Simulation summary

crystal  space group  system  method  average electron effective mass [m_e]
rutile-type CaBr₂  -  -  rSCAN  0.73
cubic Cs₃AlF₆  -  uniaxial [111] strain of +2%  r²SCAN  0.44
monoclinic MgHgSe₂  Pm  -0.5% biaxial strain parallel to (001)  PBEsol  0.07
monoclinic SnC₂O₆  C2  shear strain of +0.75% between the [001] and [010] directions  PBEsol  0.66